[GGA-PBEsol] CsSrTlCl6 (P312, No. 149): calculated E_gap = 2.66 eV